{"formula": "non-crystalline GeO2", "case": "reaction Ge-O + CH3OH → Ge-OCH3 + H-O of one molecule with one Ge-O bond, initial state with the molecule next to one 1.77 Å bond chosen for a low-lying TS, where the attacked Ge has 4 O neighbors and the leaving O has 2 Ge, at 124° to that bond", "xc": "r2SCAN+rVV10", "remark": "a learned potential made the glass; other bonds change too", "Ge(attacked)–O(leaving) distance [Å]": 1.77, "Ge–O distance (attacked atom to the molecule's O) [Å]": 4.78, "distance d(O–H) between the molecule's O and the H being transferred [Å]": 0.99, "distance d(O–H) between the leaving and transferred atoms [Å]": 4.48}